Simulation summary

Calculations on Ba3ZnNb2O9 (P-3m1) (partner: Pd(001), face: (0 1 1)) with r2SCAN meta-GGA yield a r²SCAN adhesion energy per unit area on palladium (001) of 1.39 J m-2.